Computed values

When Pca2₁ Hf₀.₅Zr₀.₅O₂ with 6.25% Sc on cation sites, compensated by vacancies on 1.56% of O sites (single-domain (111) epitaxial film at -2% in-plane biaxial strain, single Hf₁₅Zr₁₅Sc₂O₆₃ SQS, 1 ∥ long axis, 3 ∥ polarization defined relative to the fluorite phase) is calculated with r²SCAN+rVV10 (remark: not checked against measurements), the elastic tensor component C11 is 422 GPa, the elastic tensor component C22 is 408 GPa, the elastic tensor component C33 is 400 GPa, the elastic tensor component C23 is 141 GPa, the elastic tensor component C13 is 140 GPa and the elastic tensor component C12 is 181 GPa.
We ran LDA on polar orthorhombic (Pca21) ZrO2 with Gd on 6.25% of the cation sites and compensating vacancies on 1.56% of the O sites ((001) film at -1% biaxial strain, one quasi-random Zr30Gd2O63 cell, single domain, axis 1 the long one and 3 along the polarization as counted from fluorite) (remark: not checked against measurements) and found that its elastic tensor component C11 is 277 GPa, its elastic tensor component C22 is 401 GPa, its elastic tensor component C33 is 409 GPa, its elastic tensor component C23 is 160 GPa, its elastic tensor component C13 is 112 GPa and its elastic tensor component C12 is 200 GPa.
When polar orthorhombic (Pca21) Hf0.5Zr0.5O2 with Ge on 6.25% of the cation sites ((111) film at -2% biaxial strain, one quasi-random Hf15Zr15Ge2O64 cell, single domain, axis 1 the long one and 3 along the polarization as counted from fluorite) is calculated with r²SCAN+rVV10 (remark: not checked against measurements), the elastic tensor component C11 is 359 GPa, the elastic tensor component C22 is 393 GPa, the elastic tensor component C33 is 393 GPa, the elastic tensor component C23 is 134 GPa, the elastic tensor component C13 is 114 GPa and the elastic tensor component C12 is 142 GPa.
When Pca2₁ HfO₂ with 3.12% Sr on cation sites, compensated by vacancies on 1.56% of O sites (single-domain (001) epitaxial film at -3% in-plane biaxial strain, single Hf₃₁SrO₆₃ SQS, 1 ∥ long axis, 3 ∥ polarization defined relative to the fluorite phase) is calculated with r²SCAN+rVV10 (remark: not checked against measurements), the elastic tensor component C11 is 478 GPa, the elastic tensor component C22 is 388 GPa, the elastic tensor component C33 is 428 GPa, the elastic tensor component C23 is 155 GPa, the elastic tensor component C13 is 152 GPa and the elastic tensor component C12 is 215 GPa.
We ran PBEsol on Pca2₁ ZrO₂ with 6.25% Co on cation sites, compensated by vacancies on 3.12% of O sites (unstressed, one Zr₃₀Co₂O₆₂ special quasi-random structure, single-domain, long axis labelled 1, positive 3 along the polarization relative to the fluorite parent phase) (remark: not checked against measurements) and found that its elastic tensor component C11 is 313 GPa, its elastic tensor component C22 is 341 GPa, its elastic tensor component C33 is 350 GPa, its elastic tensor component C23 is 119 GPa, its elastic tensor component C13 is 103 GPa and its elastic tensor component C12 is 124 GPa.
We ran r2SCAN on Pca2₁ Hf₀.₅Zr₀.₅O₂ with 6.25% Gd on cation sites, compensated by vacancies on 1.56% of O sites (single-domain (111) epitaxial film at -3% in-plane biaxial strain, single Hf₁₅Zr₁₅Gd₂O₆₃ SQS, 1 ∥ long axis, 3 ∥ polarization defined relative to the fluorite phase) (remark: not checked against measurements) and found that its elastic tensor component C11 is 403 GPa, its elastic tensor component C22 is 401 GPa, its elastic tensor component C33 is 396 GPa, its elastic tensor component C23 is 139 GPa, its elastic tensor component C13 is 145 GPa and its elastic tensor component C12 is 176 GPa.
When wurtzite GaN with Sc on 33.3% of the cation sites ((0001) film at +3% biaxial strain, one quasi-random Ga32Sc16N48 cell, single domain) is calculated with PBEsol (remark: not checked against measurements), the elastic tensor component C11 is 248 GPa, the elastic tensor component C12 is 115 GPa, the elastic tensor component C13 is 109 GPa, the elastic tensor component C33 is 160 GPa and the elastic tensor component C44 is 86 GPa.
When Pca2₁ ZrO₂ with 3.12% Sr on cation sites, compensated by vacancies on 1.56% of O sites (single-domain (001) epitaxial film at -2% in-plane biaxial strain, single Zr₃₁SrO₆₃ SQS, 1 ∥ long axis, 3 ∥ polarization defined relative to the fluorite phase) is calculated with PBEsol (remark: not checked against measurements), the elastic tensor component C11 is 406 GPa, the elastic tensor component C22 is 352 GPa, the elastic tensor component C33 is 375 GPa, the elastic tensor component C23 is 135 GPa, the elastic tensor component C13 is 133 GPa and the elastic tensor component C12 is 183 GPa.
When Pca2₁ HfO₂ with 6.25% Al on cation sites, compensated by vacancies on 1.56% of O sites (single-domain (001) epitaxial film at +1% in-plane biaxial strain, single Hf₃₀Al₂O₆₃ SQS, 1 ∥ long axis, 3 ∥ polarization defined relative to the fluorite phase) is calculated with r2SCAN (remark: not checked against measurements), the elastic tensor component C11 is 264 GPa, the elastic tensor component C22 is 380 GPa, the elastic tensor component C33 is 389 GPa, the elastic tensor component C23 is 124 GPa, the elastic tensor component C13 is 78 GPa and the elastic tensor component C12 is 92 GPa.
We ran PBEsol on wurtzite-type AlN with gallium substituted on 8.33% and lanthanum on 8.33% of the cation sites (zero stress, single Al₄₀Ga₄La₄N₄₈ SQS, monodomain state) (remark: not checked against measurements) and found that its elastic tensor component C11 is 311 GPa, its elastic tensor component C12 is 131 GPa, its elastic tensor component C13 is 107 GPa, its elastic tensor component C33 is 309 GPa and its elastic tensor component C44 is 83 GPa.
When Pca2₁ ZrO₂ with 12.5% Dy on cation sites, compensated by vacancies on 3.12% of O sites (unstressed, one Zr₂₈Dy₄O₆₂ special quasi-random structure, single-domain, long axis labelled 1, positive 3 along the polarization relative to the fluorite parent phase) is calculated with PBEsol (remark: not checked against measurements; a more distorted form of the stress-free polar phase is lower), the elastic tensor component C11 is 329 GPa, the elastic tensor component C22 is 350 GPa, the elastic tensor component C33 is 361 GPa, the elastic tensor component C23 is 130 GPa, the elastic tensor component C13 is 118 GPa and the elastic tensor component C12 is 140 GPa.
When Hf₀.₅Zr₀.₅O₂ in the polar orthorhombic Pca2_1 structure with La replacing 3.12% and Sc replacing 3.12% of the cations, charge-balanced by vacancies on 1.56% of the O sites (unstressed, one Hf₁₅Zr₁₅LaScO₆₃ special quasi-random structure, single-domain, long axis labelled 1, positive 3 along the polarization relative to the fluorite parent phase) is calculated with r²SCAN+rVV10 (remark: not checked against measurements), the elastic tensor component C11 is 375 GPa, the elastic tensor component C22 is 375 GPa, the elastic tensor component C33 is 374 GPa, the elastic tensor component C23 is 121 GPa, the elastic tensor component C13 is 113 GPa and the elastic tensor component C12 is 144 GPa.
We ran r2SCAN on W-doped polar orthorhombic (Pca2_1) HfO₂ with W on 12.5% of the cation sites and compensating vacancies on 6.25% of the cation sites (unstressed, one Hf₂₆W₄O₆₄ special quasi-random structure, single-domain, long axis labelled 1, positive 3 along the polarization relative to the fluorite parent phase) (remark: not checked against measurements) and found that its elastic tensor component C11 is 206 GPa, its elastic tensor component C22 is 319 GPa, its elastic tensor component C33 is 325 GPa, its elastic tensor component C23 is 101 GPa, its elastic tensor component C13 is 52 GPa and its elastic tensor component C12 is 92 GPa.
When wurtzite Al0.67Sc0.33N with C on 4.17% of the anion sites and O on 4.17% of the anion sites (stress-free, one quasi-random Al32Sc16C2N44O2 cell, single domain) is calculated with LDA (remark: not checked against measurements), the elastic tensor component C11 is 307 GPa, the elastic tensor component C12 is 163 GPa, the elastic tensor component C13 is 137 GPa, the elastic tensor component C33 is 191 GPa and the elastic tensor component C44 is 104 GPa.
We ran LDA on Pca2₁ HfO₂ with 6.25% In on cation sites, compensated by vacancies on 1.56% of O sites (single-domain (001) epitaxial film at -2% in-plane biaxial strain, single Hf₃₀In₂O₆₃ SQS, 1 ∥ long axis, 3 ∥ polarization defined relative to the fluorite phase) (remark: not checked against measurements) and found that its elastic tensor component C11 is 466 GPa, its elastic tensor component C22 is 414 GPa, its elastic tensor component C33 is 438 GPa, its elastic tensor component C23 is 162 GPa, its elastic tensor component C13 is 159 GPa and its elastic tensor component C12 is 213 GPa.
We ran PBEsol on the polar Pca2₁ phase of HfO₂ with 6.25 cat.% Si (single-domain (001) epitaxial film at -2% in-plane biaxial strain, single Hf₃₀Si₂O₆₄ SQS, 1 ∥ long axis, 3 ∥ polarization defined relative to the fluorite phase) (remark: not checked against measurements) and found that its elastic tensor component C11 is 368 GPa, its elastic tensor component C22 is 361 GPa, its elastic tensor component C33 is 401 GPa, its elastic tensor component C23 is 146 GPa, its elastic tensor component C13 is 126 GPa and its elastic tensor component C12 is 148 GPa.
We ran r²SCAN+rVV10 on wurtzite Al₀.₆₇Sc₀.₃₃N with 2.08% Y on the cation sublattice (zero stress, single Al₃₁Sc₁₆YN₄₈ SQS, monodomain state) (remark: not checked against measurements) and found that its elastic tensor component C11 is 305 GPa, its elastic tensor component C12 is 149 GPa, its elastic tensor component C13 is 135 GPa, its elastic tensor component C33 is 204 GPa and its elastic tensor component C44 is 102 GPa.
We ran LDA on wurtzite-type Al₀.₇₅Sc₀.₂₅N with zinc substituted on 2.08% and silicon on 2.08% of the cation sites (zero stress, single Al₃₄Sc₁₂SiZnN₄₈ SQS, monodomain state) (remark: not checked against measurements) and found that its elastic tensor component C11 is 325 GPa, its elastic tensor component C12 is 153 GPa, its elastic tensor component C13 is 136 GPa, its elastic tensor component C33 is 238 GPa and its elastic tensor component C44 is 100 GPa.
We ran r2SCAN on wurtzite-type AlN with magnesium substituted on 8.33% and zirconium on 8.33% of the cation sites ((0001) layer biaxially strained by -2%, one quasi-random Al₄₀Mg₄Zr₄N₄₈ structure, one polar domain) (remark: not checked against measurements) and found that its elastic tensor component C11 is 382 GPa, its elastic tensor component C12 is 164 GPa, its elastic tensor component C13 is 118 GPa, its elastic tensor component C33 is 357 GPa and its elastic tensor component C44 is 97 GPa.
When wurtzite-type ZnO with sodium substituted on 4.17% and scandium on 4.17% of the cation sites (zero stress, single Zn₄₄Na₂Sc₂O₄₈ SQS, monodomain state) is calculated with r²SCAN+rVV10 (remark: not checked against measurements), the elastic tensor component C11 is 200 GPa, the elastic tensor component C12 is 128 GPa, the elastic tensor component C13 is 114 GPa, the elastic tensor component C33 is 194 GPa and the elastic tensor component C44 is 36 GPa.
We ran LDA on wurtzite-type GaN with zinc substituted on 12.5% and tin on 12.5% of the cation sites (zero stress, single Ga₃₆Zn₆Sn₆N₄₈ SQS, monodomain state) (remark: not checked against measurements) and found that its elastic tensor component C11 is 330 GPa, its elastic tensor component C12 is 133 GPa, its elastic tensor component C13 is 100 GPa, its elastic tensor component C33 is 358 GPa and its elastic tensor component C44 is 83 GPa.
We ran LDA on polar orthorhombic (Pca21) HfO2 with La on 3.12% of the cation sites, Gd on 3.12% of the cation sites and compensating vacancies on 1.56% of the O sites (stress-free, one quasi-random Hf30LaGdO63 cell, single domain, axis 1 the long one and 3 along the polarization as counted from fluorite) (remark: not checked against measurements) and found that its elastic tensor component C11 is 403 GPa, its elastic tensor component C22 is 382 GPa, its elastic tensor component C33 is 375 GPa, its elastic tensor component C23 is 128 GPa, its elastic tensor component C13 is 129 GPa and its elastic tensor component C12 is 161 GPa.
We ran r2SCAN on wurtzite-type AlN with zinc substituted on 25% and tantalum on 12.5% of the cation sites (zero stress, single Al₃₀Zn₁₂Ta₆N₄₈ SQS, monodomain state) (remark: not checked against measurements) and found that its elastic tensor component C11 is 317 GPa, its elastic tensor component C12 is 132 GPa, its elastic tensor component C13 is 110 GPa, its elastic tensor component C33 is 282 GPa and its elastic tensor component C44 is 90 GPa.
We ran r2SCAN on wurtzite-type AlN with beryllium substituted on 4.17% and zirconium on 4.17% of the cation sites (zero stress, single Al₄₄Be₂Zr₂N₄₈ SQS, monodomain state) (remark: not checked against measurements) and found that its elastic tensor component C11 is 384 GPa, its elastic tensor component C12 is 137 GPa, its elastic tensor component C13 is 112 GPa, its elastic tensor component C33 is 352 GPa and its elastic tensor component C44 is 117 GPa.
When Pca2₁ HfO₂ with 3.12% Ca on cation sites, compensated by vacancies on 1.56% of O sites (single-domain (111) epitaxial film at -2% in-plane biaxial strain, single Hf₃₁CaO₆₃ SQS, 1 ∥ long axis, 3 ∥ polarization defined relative to the fluorite phase) is calculated with r2SCAN (remark: not checked against measurements), the elastic tensor component C11 is 423 GPa, the elastic tensor component C22 is 415 GPa, the elastic tensor component C33 is 407 GPa, the elastic tensor component C23 is 141 GPa, the elastic tensor component C13 is 135 GPa and the elastic tensor component C12 is 172 GPa.
When polar o-phase (Pca21) Hf₀.₅Zr₀.₅O₂ containing uncompensated O vacancies at a site concentration of 3.12% (single-domain (111) epitaxial film at -2% in-plane biaxial strain, single Hf₁₆Zr₁₆O₆₂ SQS, 1 ∥ long axis, 3 ∥ polarization defined relative to the fluorite phase) is calculated with r²SCAN+rVV10 (remark: not checked against measurements), the elastic tensor component C11 is 426 GPa, the elastic tensor component C22 is 399 GPa, the elastic tensor component C33 is 342 GPa, the elastic tensor component C23 is 129 GPa, the elastic tensor component C13 is 132 GPa and the elastic tensor component C12 is 183 GPa.
When wurtzite-type AlN with magnesium substituted on 16.7% and tantalum on 8.33% of the cation sites ((0001) layer biaxially strained by -2%, one quasi-random Al₃₆Mg₈Ta₄N₄₈ structure, one polar domain) is calculated with LDA (remark: not checked against measurements), the elastic tensor component C11 is 358 GPa, the elastic tensor component C12 is 161 GPa, the elastic tensor component C13 is 121 GPa, the elastic tensor component C33 is 329 GPa and the elastic tensor component C44 is 88 GPa.
When wurtzite-type AlN with calcium substituted on 4.17% and vanadium on 2.08% of the cation sites (zero stress, single Al₄₅Ca₂VN₄₈ SQS, monodomain state) is calculated with LDA (remark: not checked against measurements), the elastic tensor component C11 is 364 GPa, the elastic tensor component C12 is 142 GPa, the elastic tensor component C13 is 118 GPa, the elastic tensor component C33 is 330 GPa and the elastic tensor component C44 is 106 GPa.
We ran PBEsol on wurtzite ZnO with 33.3% Mg on the cation sublattice ((0001) layer biaxially strained by -3%, one quasi-random Zn₃₂Mg₁₆O₄₈ structure, one polar domain) (remark: not checked against measurements) and found that its elastic tensor component C11 is 206 GPa, its elastic tensor component C12 is 128 GPa, its elastic tensor component C13 is 112 GPa, its elastic tensor component C33 is 255 GPa and its elastic tensor component C44 is 32 GPa.
We ran r²SCAN+rVV10 on wurtzite-type GaN with magnesium substituted on 16.7% and titanium on 16.7% of the cation sites (zero stress, single Ga₃₂Mg₈Ti₈N₄₈ SQS, monodomain state) (remark: not checked against measurements) and found that its elastic tensor component C11 is 304 GPa, its elastic tensor component C12 is 133 GPa, its elastic tensor component C13 is 111 GPa, its elastic tensor component C33 is 291 GPa and its elastic tensor component C44 is 81 GPa.
We ran r2SCAN on the polar Pca2₁ phase of ZrO₂ with 18.8 cat.% Ce (unstressed, one Zr₂₆Ce₆O₆₄ special quasi-random structure, single-domain, long axis labelled 1, positive 3 along the polarization relative to the fluorite parent phase) (remark: not checked against measurements) and found that its elastic tensor component C11 is 313 GPa, its elastic tensor component C22 is 379 GPa, its elastic tensor component C33 is 377 GPa, its elastic tensor component C23 is 137 GPa, its elastic tensor component C13 is 108 GPa and its elastic tensor component C12 is 131 GPa.
When wurtzite ZnO with Li on 8.33% of the cation sites and B on 8.33% of the cation sites (stress-free, one quasi-random Zn40Li4B4O48 cell, single domain) is calculated with r²SCAN+rVV10 (remark: not checked against measurements), the elastic tensor component C11 is 169 GPa, the elastic tensor component C12 is 97 GPa, the elastic tensor component C13 is 89 GPa, the elastic tensor component C33 is 190 GPa and the elastic tensor component C44 is 36 GPa.